DFT results

Ni4Au (Immm); DFT-HSE06 (remark: doubtful: it includes the strain energy of another functional's geometry); energy of formation: 0.00 eV/atom
CrMoP2 (P-6m2), 4 + 4 superlattice; DFT-r2SCAN; energy of formation: -0.52 eV/atom